First-principles data

r²SCAN predicts that an O atom (bonded to 1 In, 1 Ga and 2 Zn; to 1 Ga and 2 Zn without the defect; 3.77 Å from the defect) at an O vacancy holding two H (charge +2; as one H on metal and a hydroxyl; the missing O was bonded to 1 In, 1 Ga and 1 Zn; nearest metals Ga at 1.7 Å, In at 2.3 Å, Zn at 2.4 Å, In at 3.3 Å and Zn at 3.4 Å) in a-InGaZnO (In:Ga:Zn = 2:1:2) (remark: such values missed their lab check; a learned potential made the glass) has a ¹⁷O quadrupolar coupling constant C_Q of 1.53 MHz and an EFG tensor asymmetry of 0.58.
LAK on r²SCAN geometries predicts that an O atom (bonded to 1 In and 2 Ga; 2.80 Å from the defect) at an O vacancy (charge 0; the missing O was bonded to 2 In and 1 Ga; nearest metals Ga at 1.5 Å, In at 1.8 Å, In at 2.3 Å, Ga at 3.4 Å and Ga at 3.4 Å) in amorphous In-Ga oxide (In:Ga = 1:2) (remark: such values missed their lab check; a learned potential made the glass) has a ¹⁷O quadrupolar coupling constant C_Q of 5.69 MHz.
LAK on r²SCAN geometries gives an O atom (bonded to 2 Ga and 2 Zn; 2.80 Å from the defect) at interstitial H (charge -1; as H on metal; nearest metals Ga at 1.6 Å, Ga at 2.7 Å, Ga at 2.9 Å, Zn at 3.2 Å and Zn at 3.4 Å) in a-InGaZnO (In:Ga:Zn = 1:2:1) (remark: such values missed their lab check; a learned potential made the glass; usually not the lowest form at this charge) a ¹⁷O quadrupolar coupling constant C_Q of 1.59 MHz.
r²SCAN predicts that an O atom (bonded to 1 Ga and 3 Zn; 3.32 Å from the defect) at interstitial H (charge -1; as H on metal; nearest metals Ga at 1.6 Å, Ga at 2.4 Å, Zn at 3.0 Å, Zn at 3.2 Å and Zn at 3.3 Å) in amorphous gallium zinc oxide with an atomic Ga:Zn ratio of 1:2 (remark: such values missed their lab check; a learned potential made the glass; usually not the lowest form at this charge; includes a lasting rearrangement of the glass) has a ¹⁷O quadrupolar coupling constant C_Q of -2.89 MHz and an EFG tensor asymmetry of 0.85.
HSE06 on r²SCAN geometries gives an O atom (bonded to 1 In and 2 Ga; 2.85 Å from the defect) at an O vacancy (charge +2; the missing O was bonded to 1 In and 2 Ga; nearest metals Ga at 2.6 Å, In at 2.7 Å, In at 2.9 Å, Ga at 2.9 Å and Ga at 3.5 Å) in amorphous In-Ga oxide (In:Ga = 2:1) (remark: such values missed their lab check; a learned potential made the glass; includes a lasting rearrangement of the glass) a ¹⁷O quadrupolar coupling constant C_Q of 6.08 MHz.
r²SCAN gives an O atom (neighbours Zn at 1.88 Å (which has 4 O), In at 2.08 Å (6 O), Zn at 2.11 Å (5 O), In at 2.40 Å (6 O); 2.57 Å from the defect) at interstitial H (charge -1; as H on metal; nearest metals Zn at 1.8 Å, In at 1.9 Å, In at 2.9 Å, In at 3.3 Å and In at 3.4 Å) in a-InGaZnO (In:Ga:Zn = 10:1:1) (remark: such values missed their lab check; a learned potential made the glass; the structure isn't a minimum in HSE06; usually not the lowest form at this charge) a ¹⁷O quadrupolar coupling constant C_Q of -1.82 MHz and an EFG tensor asymmetry of 0.54.
r²SCAN predicts that an O atom (bonded to 1 In and 2 Ga at 1.84 to 2.16 Å) in amorphous indium gallium oxide with an atomic In:Ga ratio of 1:5 (pristine, quenched model 5) (remark: such values missed their lab check; a learned potential made the glass) has a ¹⁷O quadrupolar coupling constant C_Q of 6.31 MHz and an EFG tensor asymmetry of 0.43.
r²SCAN predicts that an O atom (bonded to 2 In and 2 Ga; 2.99 Å from the defect) at an O vacancy with one H 3.0 Å away (charge +1; as H on metal; the missing O was bonded to 2 In and 2 Ga; the metals nearest to the vacant site are In at 2.2 Å, Ga at 2.4 Å, Ga at 2.4 Å, In at 2.8 Å and Ga at 3.4 Å) in amorphous indium gallium oxide with an atomic In:Ga ratio of 1:1 (remark: such values missed their lab check; a learned potential made the glass) has a ¹⁷O quadrupolar coupling constant C_Q of 3.76 MHz and an EFG tensor asymmetry of 0.25.
LAK on r²SCAN geometries predicts that an O atom (bonded to 1 In and 1 Ga; 2.59 Å from the defect) at an O vacancy with one H 2.5 Å away (charge -1; as H on metal; the missing O was bonded to 2 Ga and 1 Zn; the metals nearest to the vacant site are Ga at 1.4 Å, Zn at 1.6 Å, Ga at 2.9 Å, Ga at 3.4 Å and Zn at 3.4 Å) in amorphous In-Ga-Zn oxide (In:Ga:Zn = 2:3:1) (remark: such values missed their lab check; a learned potential made the glass; metals trap two of the electrons, and in HSE06 such forms are almost never as stable as charge +1) has a ¹⁷O quadrupolar coupling constant C_Q of -6.00 MHz.
HSE06 on r²SCAN geometries predicts that an O atom (bonded to 2 Ga and 2 Zn; 3.79 Å from the defect) at an O vacancy with one H 3.8 Å away (charge -1; as H on metal; the missing O was bonded to 3 Ga; the metals nearest to the vacant site are Ga at 1.4 Å, In at 2.1 Å, Zn at 2.4 Å, Ga at 3.3 Å and Ga at 3.4 Å) in amorphous In-Ga-Zn oxide (In:Ga:Zn = 1:3:2) (remark: such values missed their lab check; a learned potential made the glass; metals trap two of the electrons, and in HSE06 such forms are almost never as stable as charge +1) has a ¹⁷O quadrupolar coupling constant C_Q of -2.48 MHz.
LAK on r²SCAN geometries predicts that an O atom (bonded to 2 Ga and 1 Zn; 3.04 Å from the defect) at an O vacancy holding one H (charge -1; as H on metal; the missing O was bonded to 2 Ga and 1 Zn; nearest metals Ga at 1.2 Å, Ga at 1.8 Å, Zn at 2.1 Å, Ga at 3.4 Å and Ga at 3.7 Å) in amorphous gallium zinc oxide with an atomic Ga:Zn ratio of 1:1 (remark: such values missed their lab check; a learned potential made the glass; metals trap two of the electrons) has a ¹⁷O quadrupolar coupling constant C_Q of 6.05 MHz.
r²SCAN gives an O atom (bonded to 1 In and 3 Zn at 1.95 to 2.15 Å) in amorphous indium zinc oxide with an atomic In:Zn ratio of 1:2 (pristine, quenched model 7) (remark: such values missed their lab check; a learned potential made the glass; the sign means little, as η is near 1) a ¹⁷O quadrupolar coupling constant C_Q of 1.90 MHz and an EFG tensor asymmetry of 0.91.
LAK on r²SCAN geometries gives an O atom (bonded to 2 In and 2 Ga; 2.93 Å from the defect) at an O vacancy with one H 2.6 Å away (charge -1; as H on metal; the missing O was bonded to 3 In; the metals nearest to the vacant site are In at 1.6 Å, In at 2.2 Å, In at 2.5 Å, In at 2.8 Å and Ga at 3.0 Å) in amorphous In-Ga oxide (In:Ga = 3:1) (remark: such values missed their lab check; a learned potential made the glass; it may ionize in a larger cell; metals trap two of the electrons, and in HSE06 such forms are almost never as stable as charge +1) a ¹⁷O quadrupolar coupling constant C_Q of 3.16 MHz.
HSE06 on r²SCAN geometries predicts that an O atom (neighbours In at 2.01 Å (which has 5 O), In at 2.05 Å (5 O), In at 2.09 Å (5 O); 2.54 Å from the defect) at an O vacancy with one H 2.9 Å away (charge -1; as H on metal; the missing O was bonded to 2 In, 1 Ga and 1 Zn; the metals nearest to the vacant site are In at 1.4 Å, Ga at 1.7 Å, In at 2.5 Å, Zn at 2.5 Å and In at 3.6 Å) in a-InGaZnO (In:Ga:Zn = 3:1:1) (remark: such values missed their lab check; a learned potential made the glass; metals trap two of the electrons, and in HSE06 such forms are almost never as stable as charge +1) has a ¹⁷O quadrupolar coupling constant C_Q of 5.07 MHz and an EFG tensor asymmetry of 0.60.
r²SCAN gives an O atom (bonded to 2 Ga and 2 Zn at 1.89 to 2.12 Å) in amorphous gallium zinc oxide with an atomic Ga:Zn ratio of 1:5 (pristine, quenched model 3) (remark: such values missed their lab check; a learned potential made the glass; the sign means little, as η is near 1) a ¹⁷O quadrupolar coupling constant C_Q of 2.18 MHz and an EFG tensor asymmetry of 0.98.
r²SCAN gives an O atom (bonded to 2 In and 2 Zn at 1.96 to 2.20 Å) in amorphous In-Zn oxide (In:Zn = 1:5) (defect-free, quenched sample 4) (remark: such values missed their lab check; a learned potential made the glass; the sign means little, as η is near 1) a ¹⁷O quadrupolar coupling constant C_Q of -2.67 MHz and an EFG tensor asymmetry of 0.98.